Simulation summary

CaHf3S6 (C2/m) / r2SCAN+rVV10 / average volume per atom: 22.1 Å³/atom